DFT results

We ran LAK on r2SCAN geometries on an In atom (bonded to 7 O; 3.68 Å from the defect) at interstitial H (charge -1; as H on metal; nearest metals Zn at 1.8 Å, Zn at 2.0 Å, Ga at 2.0 Å, Ga at 2.8 Å and Zn at 3.1 Å) in a-InGaZnO4 (cooling rate 3 K/ps) (remark: such values missed their lab check, which had only other elements; a learned potential made the glass; usually not the lowest form at this charge) and found that its quadrupole coupling C_Q of ¹¹⁵In is 153 MHz.

We ran r2SCAN on an In atom (bonded to 6 O; 3.77 Å from the defect) at an O vacancy holding two H (charge 0; as two H on metals; the missing O was bonded to 3 In; nearest metals In at 2.0 Å, In at 2.2 Å, In at 2.5 Å, Zn at 2.6 Å and In at 3.6 Å) in amorphous InGaZnO_x (In/Ga/Zn molar ratio 3/1/1) (remark: such values missed their lab check, which had only other elements; a learned potential made the glass) and found that its quadrupole coupling C_Q of ¹¹⁵In is -331 MHz and its field-gradient asymmetry η is 0.12.